{"compound": "orthorhombic Ca₂Rh₂AsP", "space_group": "Pmc2₁", "method": "DFT-HSE06", "theoretical bandgap energy [eV]": 0.0}
{"compound": "orthorhombic Cu₂MnS₃", "space_group": "Cmc2₁", "method": "DFT-HSE06", "theoretical bandgap energy [eV]": 0.0}
{"compound": "orthorhombic LaTa₂N₄", "space_group": "Cmcm", "method": "DFT-r2SCAN", "theoretical bandgap energy [eV]": 0.0}
{"compound": "tetragonal TiAgAu", "space_group": "P4/nmm", "method": "DFT-r2SCAN", "theoretical bandgap energy [eV]": 0.0}
{"compound": "cubic GeAs₄Se₈", "space_group": "F4̄3m", "method": "DFT-HSE06", "theoretical bandgap energy [eV]": 0.9}
{"compound": "trigonal Na₂BaMg(PO₄)₂", "space_group": "P3̄m1", "method": "DFT-HSE06", "theoretical bandgap energy [eV]": 6.9}
{"compound": "trigonal Ba₉Bi₃N₂", "space_group": "P3̄m1", "method": "r2SCAN+rVV10", "theoretical bandgap energy [eV]": 0.0}
{"compound": "monoclinic Sr₃Si₂P₄", "space_group": "C2/c", "method": "DFT-HSE06", "theoretical bandgap energy [eV]": 1.6}